First-principles data

DFT-r2SCAN gives ordered PbZr$_{0.25}$Ti$_{0.75}$O$_{3}$ in I4mm a shear modulus μ of 43 GPa and a Young's modulus of 110 GPa.

DFT-r2SCAN predicts that Al$_{3}$Zn$_{2}$Mg$_{2}$Na$_{3}$S$_{10}$ in I$\bar{4}$2d has a shear modulus μ of 18 GPa and a Young's modulus of 48 GPa.

DFT-PBEsol gives NdPtAl3 in I4mm a shear modulus μ of 47 GPa and a Young's modulus of 123 GPa.

DFT-r2SCAN predicts that In2TeO6 in P42/mnm has a shear modulus μ of 79 GPa and a Young's modulus of 208 GPa.

DFT-r2SCAN gives DyIr₃Si₂ in Imma, no. 74 a shear modulus μ of 115 GPa and a Young's modulus of 294 GPa.

DFT-r2SCAN gives Co$_{2}$Re$_{3}$Ta$_{3}$B in P$\bar{6}$2m a shear modulus μ of 116 GPa and a Young's modulus of 305 GPa.

DFT-r2SCAN gives AlReHf$_{2}$ in Fm$\bar{3}$m a shear modulus μ of 78 GPa and a Young's modulus of 203 GPa.

r2SCAN+rVV10 gives ScZr2Bi in P4/mmm a shear modulus μ of 36 GPa and a Young's modulus of 96 GPa.

DFT-r2SCAN gives Ni4Zn2Si in P4/mmm a shear modulus μ of 74 GPa and a Young's modulus of 194 GPa.

DFT-r2SCAN gives In$_{2}$Sc$_{6}$O in Fm$\bar{3}$m a shear modulus μ of 43 GPa and a Young's modulus of 110 GPa.

DFT-r2SCAN gives Ni$_{2}$Ta$_{4}$O in Fd$\bar{3}$m a shear modulus μ of 115 GPa and a Young's modulus of 299 GPa.

DFT-r2SCAN gives Nb6AuIn in Pm-3 a shear modulus μ of 48 GPa and a Young's modulus of 131 GPa.

DFT-r2SCAN gives V2W2Ru in I4/mmm a shear modulus μ of 121 GPa and a Young's modulus of 318 GPa.

DFT-r2SCAN predicts that Sn$_{2}$Ti$_{6}$N in Fm$\bar{3}$m has a shear modulus μ of 39 GPa and a Young's modulus of 106 GPa.

DFT-r2SCAN gives ZrBeSi in P63/mmc a shear modulus μ of 123 GPa and a Young's modulus of 288 GPa.

DFT-r2SCAN predicts that HfRuRh2In2 in P4mm has a shear modulus μ of 67 GPa and a Young's modulus of 178 GPa.

DFT-r2SCAN predicts that ScAlO3 perovskite in Pnma has a shear modulus μ of 132 GPa and a Young's modulus of 331 GPa. When it is measured, the shear modulus is 140 GPa (perovskite, isotropic aggregate value).

DFT-r2SCAN predicts that BeKAs in C2/m has a shear modulus μ of 14 GPa and a Young's modulus of 36 GPa.

DFT-r2SCAN gives ordered NaMg$_{1.2}$Zn$_{0.8}$AlS$_{4}$ in Cm a shear modulus μ of 28 GPa and a Young's modulus of 71 GPa.

DFT-r2SCAN predicts that Pa2SnO2 in I4/mmm has a shear modulus μ of 50 GPa and a Young's modulus of 132 GPa.

DFT-r2SCAN predicts that AlBeCuSi$_{2}$S$_{7}$ in P3$_{1}$ has a shear modulus μ of 27 GPa and a Young's modulus of 67 GPa.

DFT-r2SCAN predicts that Al$_{9}$Pd$_{4}$O$_{16}$ in P$\bar{3}$m1 has a shear modulus μ of 97 GPa and a Young's modulus of 250 GPa.

DFT-r2SCAN predicts that Hf$_{3}$B$_{2}$N$_{2}$ in P6$_{3}$/mmc has a shear modulus μ of 204 GPa and a Young's modulus of 487 GPa.

DFT-r2SCAN gives GaNbScC in P$\bar{6}$m2 a shear modulus μ of 97 GPa and a Young's modulus of 236 GPa.

DFT-r2SCAN predicts that Al$_{2}$ZrSi in I$\bar{4}$m2 has a shear modulus μ of 90 GPa and a Young's modulus of 215 GPa.

DFT-r2SCAN gives Cr$_{3}$Ta$_{2}$Ge in Cmcm a shear modulus μ of 129 GPa and a Young's modulus of 329 GPa.

DFT-r2SCAN gives BeSr$_{2}$Si$_{2}$O$_{7}$ in C2/c a shear modulus μ of 53 GPa and a Young's modulus of 135 GPa.

DFT-PBEsol predicts that AlPtLaO in P4/nmm has a shear modulus μ of 40 GPa and a Young's modulus of 103 GPa.

DFT-r2SCAN predicts that CoNi in Pbcm has a shear modulus μ of 97 GPa and a Young's modulus of 254 GPa. Measurements on CoNi (fcc, Fm-3m) find a shear modulus of 69.6 GPa and a Young's modulus of 183.4 GPa (tensile test).

DFT-PBEsol predicts that RuW$_{6}$C$_{7}$ in P$\bar{6}$m2 has a shear modulus μ of 267 GPa and a Young's modulus of 657 GPa.

DFT-r2SCAN predicts that TiO2 in I4/mmm has a shear modulus μ of 62 GPa and a Young's modulus of 167 GPa. Measurements on TiO2 (rutile, P42/mnm) find a shear modulus of 115 GPa and a Young's modulus of 290 GPa.

DFT-r2SCAN predicts that Zn2SnGeN4 in Pmn21 has a shear modulus μ of 85 GPa and a Young's modulus of 217 GPa.